r2SCAN+D3(BJ) gives orthorhombic SiSe2 (+0.5% equibiaxial strain in (100)) an electron effective mass of 0.68 m_e. GLLB-SC gives orthorhombic SnSi2O6 in C222 an electron effective mass of 0.71 m_e. rev-vdW-DF2 gives Sn3GeSe4 in Pm (+1% biaxial strain in the (001) plane) an electron effective mass of 0.22 m_e. DFT (PBEsol) gives Mg3SeTe2 in C222 an electron effective mass of 0.15 m_e. DFT (PBEsol) gives rhombohedral Y2In2AlN5 in R-3m an electron effective mass of 0.38 m_e. GLLB-SC gives tetragonal Sr3Hf2SnO9 in P4/mmm an electron effective mass of 0.50 m_e. GLLB-SC gives monoclinic ordered CdS0.5Se0.5 in Cm (shear strain of +3% between the [100] and [010] directions) an electron effective mass of 0.13 m_e. MS2 predicts that Ga2AlBAs4 in Pm (-1.5% uniaxial strain along [100]) has an electron effective mass of 0.21 m_e. revTPSS predicts that orthorhombic ordered Zr0.25Ti0.75O2 in Immm (+2% equibiaxial strain in (001)) (remark: doubtful) has an electron effective mass of 1.04 m_e. DFT-LDA predicts that monoclinic Cd6S3Se2Te in Cm (uniaxial strain ε = +1% along [100]) (remark: doubtful: the gap is so narrow that the bands may be inverted) has an electron effective mass of 0.06 m_e. r2SCAN meta-GGA predicts that rhombohedral GaBAsP in R3m has an electron effective mass of 0.31 m_e. DFT (PBE) predicts that a two-dimensional (2D) nanosheet of ordered Sn0.5Ge0.5O has an electron effective mass of 0.98 m_e.